At the r2SCAN+D3(BJ) level, a neutral missing Y atom (v_{Y}) (next to 1 S and 2 Se) in Y₄SeSTe₄ (Imm2) (vs. pure elements, 30 atoms/cell) (remark: doubtful: it includes the strain energy of another functional's geometry) shows a formation energy of 5.72 eV. At the r2SCAN+rVV10 level, a neutral missing Te atom (v_{Te}) (site 6 of 6) in SnGe₂Sb₆S₃Te₉ (Cm) (vs. pure elements, 42 atoms/cell) shows a formation energy of 1.75 eV. At the AM05 level, a neutral missing Ge atom (v_{Ge}) in antifluorite Mg₂Ge (Fm3̄m) (supercell of 24 atoms, under magnesium-rich conditions) (remark: doubtful: it includes the strain energy of another functional's geometry) shows a formation energy of 1.61 eV. According to DFT-PBEsol, a neutral In vacancy in ScInN2 (R-3m) (under +2% of biaxial strain in the (0001) plane ({111} on the underlying cubic axes), 28-atom cell, from the pure elements) (remark: doubtful: it includes the strain energy of another functional's geometry) has a formation energy of 4.80 eV. At the MACE-MPA-0 (machine-learned potential) level, a neutral H interstitial in 2H-AuAlO2 (P63/mmc) (32-atom cell, from the pure elements) shows a formation energy of 0.74 eV. According to DFT-PBEsol, a neutral Li interstitial in Sn6GeSi5 (P1) (24-atom cell, from the pure elements) has a formation energy of -0.30 eV. At the revPBE level, a neutral Ga vacancy (site 1 of 2) in Ga2AlAs3 (P3m1) (24-atom cell, from the pure elements) (remark: doubtful: it includes the strain energy of another functional's geometry) shows a formation energy of 2.88 eV. At the PET-OMat-S (machine-learned potential) level, a neutral Sb-on-As antisite (site 1 of 2) in B3As2Sb (P3m1) (24-atom cell, from the pure elements) shows a formation energy of 0.86 eV. According to DFT (LDA), a neutral missing Sn atom (v_{Sn}) (site 1 of 2) in Sn₂GeSiO₈ (Cmm2) (vs. pure elements, 24 atoms/cell) has a formation energy of 11.35 eV. According to DFT (LDA), a neutral Ti-on-Si antisite in CaTiSiO5 (C2/c) (32-atom cell, from the pure elements) has a formation energy of -0.17 eV. According to PET-OMat-S (machine-learned potential), a neutral missing W atom (v_{W}) in TiWHf₂C₄ (C2/m) (vs. pure elements, 32 atoms/cell) has a formation energy of 5.40 eV. At the MACE-MPA-0 (machine-learned potential) level, a neutral S-on-Os antisite defect (S_{Os}) in pyrite-type OsS₂ (Pa3̄) (supercell of 24 atoms, under sulfur-rich conditions) shows a formation energy of 2.85 eV. At the DFT-PBEsol level, a neutral Ga interstitial in Ga3SbAs2 (P3m1) (24-atom cell, from the pure elements) (remark: doubtful: it includes the strain energy of another functional's geometry) shows a formation energy of 1.36 eV. At the SevenNet-l3i5 (machine-learned potential) level, a neutral missing Ge atom (v_{Ge}) in Ag₂GeS₃ (Cm) (vs. pure elements, 36 atoms/cell) shows a formation energy of 1.81 eV. At the DFT (LDA) level, a neutral missing W atom (v_{W}) (4-fold site) in W₂InNaO₈ (P2) (vs. pure elements, 24 atoms/cell) shows a formation energy of 12.64 eV. According to TPSS, a neutral As-on-Nb antisite defect (As_{Nb}) (site 2 of 2) in MoNbAs₂ (P3̄m1) (vs. pure elements, 32 atoms/cell) (remark: doubtful: it includes the strain energy of another functional's geometry) has a formation energy of 3.62 eV. At the PET-OMat-S+D3(BJ) (machine-learned potential) level, a neutral Ru-on-Ge antisite defect (Ru_{Ge}) in RuGe (Pm3̄m) (supercell of 32 atoms, under ruthenium-rich conditions) shows a formation energy of 1.28 eV. According to PET-OMat-S (machine-learned potential), a neutral missing Sn atom (v_{Sn}) in a sheet of SnSb₂Te₄ (vs. pure elements, 28 atoms/cell) has a formation energy of 0.81 eV. According to DFT-r2SCAN, a neutral missing Sn atom (v_{Sn}) in SnSiO₄ (Cmmm) (+1.5% biaxial strain in the (001) plane ({001} in the parent tetragonal cell), 24-atom supercell, referenced to the pure elements) (remark: doubtful: it includes the strain energy of another functional's geometry) has a formation energy of 9.95 eV. At the r2SCAN+rVV10 level, neutral H at an interstitial site (Hᵢ) in ZrBaO₃ (I4/mcm) (vs. pure elements, 30 atoms/cell) (remark: doubtful: it includes the strain energy of another functional's geometry) shows a formation energy of 2.33 eV. According to WC, neutral interstitial Ba (Baᵢ) in β-Fe₂BaS₄ (vs. pure elements, 28 atoms/cell) (remark: doubtful: it includes the strain energy of another functional's geometry) has a formation energy of -1.78 eV. According to vdW-DF-cx, neutral interstitial S (Sᵢ) in 1T-TiS₂ ((0001) biaxial strain ε = +1.5%, 27-atom cell, S-rich limit) (remark: doubtful: it includes the strain energy of another functional's geometry) has a formation energy of 1.86 eV. At the DFT (LDA) level, a neutral Br-on-P antisite in TiPBr (P3m1) (27-atom cell, from the pure elements) (remark: doubtful: it includes the strain energy of another functional's geometry) shows a formation energy of -1.39 eV. According to PET-OMat-S (machine-learned potential), a neutral missing Mo atom (v_{Mo}) in MoNbS₂Se₂ (P6̄m2) (vs. pure elements, 24 atoms/cell) (remark: doubtful: it includes the strain energy of another functional's geometry) has a formation energy of 4.94 eV.